When AlB2N3 (space group Cm) is calculated with GW (G₀W₀@PBE), the calculated bandgap energy is 4.57 eV.